Computed values

NO adsorbed on Rh(111) precovered with 2.5 Me-amd per nm², 1.57 nm² cell, Me-amd: N,N'-dimethylacetamidinate | rev-vdW-DF2 | shortest bond from adsorbate N to surface Rh 2.02 Å | N-O bond length within the adsorbate 1.23 Å